compound & symmetry & case & method & remark & theoretical E_gap [eV] & observed \\
\hline
HgAlSBr & P3m1, #156 & - & HSE06 & - & 1.87 & - \\
SrS3 & P-421m & - & HSE06 & - & 2.64 & - \\
Zr2Pt2GaSb & I-42d & +1.6% uniaxial strain along [110] & HSE06 & - & 1.33 & - \\
CsCl-type MnPd & - & -1% (110) biaxial strain & HISS & not the ground state & 0.00 & unstrained MnPd (P4/mmm): band gap = 0 eV (metallic, no gap) \\
LuZrTi2P2 & I4mm, #107 & +1.5% (001) biaxial strain & optB88-vdW & - & 0.00 & - \\
InGa2AlP4 & Cm, #8 & - & HSE06 & - & 2.17 & - \\
Sc2AlO & P63/mmc & - & optB86b-vdW & - & 0.00 & - \\
PtRh3 & P4/mmm, #123 & - & r2SCAN & - & 0.00 & - \\
thallium(I) hexafluoroantimonate & C2/m, #12 & - & HSE06 & - & 5.37 & - \\
Cu2ZnSiS4 & Pmn21 & +2.25% uniaxial strain along [001] & evGW0@r2SCAN & - & 2.40 & unstrained Cu2ZnSiS4 (wurtz-stannite, Pmn21): band gap = 2.99 eV (indirect, E perpendicular to c, extrapolated to 0 K) \\
LiTlZrF6 & P312 & - & r2SCAN & - & 5.90 & - \\
Ti3Pt2NiGa3 & P-62m, #189 & - & HSE06 & - & 0.00 & - \\
TiSn2Se6 & R-3, #148 & - & PBEsol+DMFT & - & 0.00 & - \\
YHfP2 & R-3m, #166 & - & WC & - & 0.00 & - \\
YScGe & P4/nmm, #129 & - & HSE06 & - & 0.00 & - \\
Zr4CN3 & R-3m, #166 & under 9 GPa pressure & LDA & - & 0.00 & - \\